DFT results

When InB3P2Sb2 (P3m1) is calculated with GGA-PBEsol, the DOS near E_F (about ±0.2 eV) is 0.149 states/eV per atom, the G_Hill is 56.34 GPa, the Hill-averaged Young's modulus is 141.4 GPa, the elastic tensor component C11 is 159.1 GPa, the elastic tensor component C12 is 70.15 GPa and the elastic tensor component C13 is 39.93 GPa.